Computed values

Fe2Ni3Pt3 (Pmmm) by r2SCAN + spin-orbit coupling => MAE density 1.63 MJ/m³, MCA energy 0.21 meV per magnetic atom, magnetocrystalline anisotropy field μ₀H_A 3.5 T, magnetic hardness parameter κ 1.22, theoretical (BH)_max 276 kJ/m³
trigonal Ti3VS6 (P-31c) by r2SCAN + spin-orbit coupling => MAE density 0.0041 MJ/m³, MCA energy 0.0045 meV per magnetic atom
monoclinic AcFeN3 (C2/m) by r2SCAN + spin-orbit coupling => MAE density 0.43 MJ/m³, MCA energy 0.23 meV per magnetic atom
hexagonal Zr6VTe2 (P-62m) by r2SCAN + spin-orbit coupling => MAE density 0.21 MJ/m³, MCA energy 0.26 meV per magnetic atom